Calculated properties

## LiAgIn<sub>2</sub>Se<sub>4</sub> in I-4
DFT-HSE06 results
computed electronic band gap: 1.80 eV

## Cs<sub>2</sub>Cd<sub>2</sub>SnTe<sub>4</sub> in C2/m, -1% [100] uniaxial strain
DFT-PBEsol results
remark: without LO-TO splitting
highest-frequency Γ mode without LO–TO splitting: 160 1/cm